| compound | symmetry | case | functional | cell volume per atom [Å³/atom] |
|---|---|---|---|---|
| BeCdSeTe | P3m1, no. 156 | - | r2SCAN | 26 |
| Sn5GeSi3C3 | Cm, no. 8 | +1% biaxial strain parallel to (010) | CHGNet 0.3.0 (machine-learned potential) | 21 |